{"compound": "SrHfCu8Ge2", "space_group": "Cmmm", "method": "PBEsol", "first-shell Sr bond distance (max.) [angstrom]": 2.872}
{"compound": "ordered Ba0.5Sr0.5TiO3", "space_group": "Amm2", "system": "under 8 GPa", "method": "PBEsol", "first-shell Sr bond distance (max.) [angstrom]": 2.750, "relative volume variation [%]": -4.475}
{"compound": "Sr3AlAs3", "space_group": "Cmce", "system": "-4.5% uniaxial deformation along [100]", "method": "r²SCAN", "first-shell Sr bond distance (max.) [angstrom]": 3.712, "⟨ε⊥⟩ [%]": 1.144}
{"compound": "Ba2SrTi3O9", "space_group": "Cmmm", "system": "under 20 GPa", "method": "r²SCAN", "first-shell Sr bond distance (max.) [angstrom]": 2.726, "relative volume variation [%]": -8.585}
{"compound": "Sr6Ru2ZnO12", "space_group": "C2/m", "system": "(001)-plane biaxial strain: -2.4%", "method": "PBEsol", "first-shell Sr bond distance (max.) [angstrom]": 2.810, "out-of-plane strain normal to (001) [%]": 1.988}
{"compound": "ordered Ba0.5Sr0.5RuO3", "space_group": "Imm2", "system": "(001)-plane biaxial strain: -1.6%", "method": "PBE", "first-shell Sr bond distance (max.) [angstrom]": 3.229, "out-of-plane strain normal to (001) [%]": 1.368}
{"compound": "CsSrBr3 (cesium strontium bromide)", "space_group": "P1", "system": "under 1 GPa", "method": "PBE", "first-shell Sr bond distance (max.) [angstrom]": 2.963, "relative volume variation [%]": -5.132}
{"compound": "ordered SrHf0.5Ti0.5O3", "space_group": "Amm2", "system": "(010)-plane biaxial strain: -1.6%", "method": "PBEsol", "first-shell Sr bond distance (max.) [angstrom]": 3.029, "out-of-plane strain normal to (010) [%]": 1.095}
{"compound": "SrSnO3 (strontium stannate)", "space_group": "Imma", "system": "(001)-plane biaxial strain: -1.5%", "method": "PBEsol", "first-shell Sr bond distance (max.) [angstrom]": 2.576, "out-of-plane strain normal to (001) [%]": 1.042}
{"compound": "Sr2CuO3 (distrontium cuprate)", "space_group": "Immm", "method": "PBEsol", "first-shell Sr bond distance (max.) [angstrom]": 2.626}
{"compound": "BaSrTiSnO6", "space_group": "Pmmm", "system": "+1.2% biaxial strain in the (100) plane", "method": "LDA", "first-shell Sr bond distance (max.) [angstrom]": 2.856, "out-of-plane strain normal to (100) [%]": -0.722}
{"compound": "ordered Ba0.25Sr0.75SiN2", "space_group": "Cm", "system": "(001)-plane biaxial strain: +1.5%", "method": "PBEsol", "first-shell Sr bond distance (max.) [angstrom]": 2.918, "out-of-plane strain normal to (001) [%]": -0.785}
{"compound": "ordered Sr0.25Ca0.75Si2", "space_group": "C222", "method": "r²SCAN", "first-shell Sr bond distance (max.) [angstrom]": 3.274}
{"compound": "SrAl2HfO6", "space_group": "Imm2", "system": "(001)-plane biaxial strain: -1.6%", "method": "PBE", "first-shell Sr bond distance (max.) [angstrom]": 2.501, "out-of-plane strain normal to (001) [%]": 0.894}
{"compound": "SrNiOTe", "space_group": "Cmcm", "method": "PBEsol", "first-shell Sr bond distance (max.) [angstrom]": 2.573}
{"compound": "SrHfBi2Sb2", "space_group": "Aem2", "system": "+3% biaxial strain in the (100) plane", "method": "PBEsol", "first-shell Sr bond distance (max.) [angstrom]": 3.538, "out-of-plane strain normal to (100) [%]": -2.851}
{"compound": "Sr2TiPbO6", "space_group": "Amm2", "system": "at 6 GPa", "method": "PBE", "first-shell Sr bond distance (max.) [angstrom]": 2.923, "relative volume variation [%]": -5.666}
{"compound": "SrZn2N2", "space_group": "P2/m", "system": "-0.8% uniaxial strain along [100]", "method": "r²SCAN", "first-shell Sr bond distance (max.) [angstrom]": 3.412, "⟨ε⊥⟩ [%]": 0.229}
{"compound": "Sr2PdO3", "space_group": "Immm", "system": "(001)-plane biaxial strain: +3.6%", "method": "PBE", "first-shell Sr bond distance (max.) [angstrom]": 2.801, "out-of-plane strain normal to (001) [%]": -1.557}
{"compound": "SrPbHfTiO6", "space_group": "Pmm2", "system": "-3.6% uniaxial deformation along [100]", "method": "PBEsol", "first-shell Sr bond distance (max.) [angstrom]": 3.158, "⟨ε⊥⟩ [%]": 1.260}
{"compound": "SrRuO3 (SRO)", "space_group": "Imma", "method": "PBEsol", "first-shell Sr bond distance (max.) [angstrom]": 2.553}
{"compound": "SrTiO3 (strontium titanate)", "space_group": "Amm2", "system": "under 3 GPa", "method": "PBEsol", "first-shell Sr bond distance (max.) [angstrom]": 2.748, "relative volume variation [%]": -1.710}
{"compound": "ordered Ba0.5Sr0.5ZrO3", "space_group": "Pmm2", "system": "-2% uniaxial deformation along [100]", "method": "PBEsol", "first-shell Sr bond distance (max.) [angstrom]": 3.199, "⟨ε⊥⟩ [%]": 0.540}
{"compound": "Sr2Cu3O5", "space_group": "Immm", "method": "PBEsol", "first-shell Sr bond distance (max.) [angstrom]": 2.706}